{"formula": "Pt5Te6", "sg": "#163", "case": "(11-22) face", "xc": "r2SCAN+D4", "surface energy σ [J/m2]": 0.5}
{"formula": "Hf2CPo", "sg": "P63/mmc", "case": "(0001) surface", "xc": "r²SCAN", "surface energy σ [J/m2]": 0.5}
{"formula": "Cs2PdP2", "sg": "Cmcm", "case": "(350) surface", "xc": "r2SCAN+rVV10", "remark": "perhaps lowered by a distortion", "surface energy σ [J/m2]": 0.5}
{"formula": "Co3TiO8", "sg": "#71", "case": "(031) face", "xc": "r²SCAN", "surface energy σ [J/m2]": 1.1}